DFT results

La3Cu2Zn2Si4 (Immm) by r2SCAN meta-GGA → C44 67.8 GPa, C55 78.1 GPa, C66 64.9 GPa